HgBe5S3Se3 (P3m1, No. 156) by BEEF-vdW -> me* 0.48 m₀
RbAgBr2 (P4/nmm, No. 129) by r2SCAN+D3(BJ)-ATM -> me* 0.30 m₀
Li2SrSnTe2Se2 (Fmm2) by r2SCAN -> me* 0.41 m₀
CsRb2NbSe3Te (Cm, No. 8) by LDA -> me* 1.31 m₀
CsCaInBr2Cl4 (C2, No. 5) by PBEsol -> me* 0.75 m₀
NaBiHf2O6 (Imm2, No. 44) by r2SCAN -> me* 0.61 m₀
AuRhO2 (P63/mmc) by PBEsol -> me* 0.52 m₀
InBiS2 (R-3m, No. 166) by HSE06 (remark: doubtful: the gap is so narrow that the bands may be inverted) -> me* 0.11 m₀
K2CdZrO4 (I-4, No. 82) by vdW-DF3-opt2 -> me* 0.58 m₀
NbPtGa (F-43m) by PBEsol -> me* 0.11 m₀
CaCu2SiO4 (I-42m) by PBEsol+U+D4 (remark: doubtful: it relaxed to a cell whose proportions differ from the given one's by over 8%) -> me* 0.37 m₀
Sc2SnSe4 (Fd-3m, No. 227) by r2SCAN -> me* 0.69 m₀
Rb3ScBr6 (R-3, No. 148) by PBEsol (remark: doubtful) -> me* 2.95 m₀
LiAgZnBr4 (I-4, No. 82) by LAK -> me* 0.36 m₀
CdB2SiO6 (R-3) by PBEsol -> me* 0.57 m₀
CsMg4P3 (P4/mmm, No. 123) by r2SCAN -> me* 0.36 m₀